Simulation summary

Compound, Space group, System, Theory, Result
LaPtGeSi2(100) surface, Imm2, -, "BEEF-vdW, on RPBE's structures", BEEF-vdW hydrogen adsorption energy E_ads 0.09 eV; E_ads of CH3 (BEEF-vdW) 0.71 eV; ΔE_H* − ΔE_CH3* (BEEF-vdW) -0.61 eV
LaCuBi2, P4/nmm, (001) surface, "BEEF-vdW, on RPBE's structures", BEEF-vdW hydrogen adsorption energy E_ads 0.14 eV